When HfO2 (polar orthorhombic Pca2₁) doped with Fe on 6.25% of the cation sublattice and charge-balanced by vacancies on 1.56% of O sites (fully relaxed at zero stress, one Hf30Fe2O63 special quasirandom structure, uniform switching path that exchanges the polar and spacer layers) is calculated with r2SCAN+rVV10 (remark: this method missed its lab check; another path to the same state is lower; real films switch at far lower fields), the Ec (intrinsic, max. path slope, forward) is 15.6 MV/cm and the intrinsic coercive field for backward switching, from the steepest slope of the energy path is 13.5 MV/cm.